First-principles data

Q: What does LDA give for IrCd$_{2}$ [Fm-3m]?
A: The volume is 20 Å³ per atom.

Q: What does r2SCAN give for GaAl$_{2}$P$_{3}$ [I-4m2] (at 2 GPa)?
A: The volume is 20 Å³ per atom.

Task: estimate the MACE-MPA-0 (machine-learned potential) result for CaCdZn$_{3}$Se$_{5}$ [Imm2].
Answer: volume 27 Å³ per atom

Q: What does PET-OMAD-S (machine-learned potential) give for Si4Ge3C [P-43m]?
A: The volume is 18 Å³ per atom.

Task: estimate the PBEsol result for Sc3LiAl2 [P4/mmm].
Answer: volume 19 Å³ per atom

Task: estimate the PBEsol result for TaGeAs [P3$_{2}$12].
Answer: volume 16 Å³ per atom

Q: What does PBEsol give for CSi3 [Cmcm]?
A: The volume is 15 Å³ per atom.

Q: What does r²SCAN+rVV10 give for MgLuPt$_{2}$Al$_{2}$ [P-3m1]?
A: The volume is 17 Å³ per atom.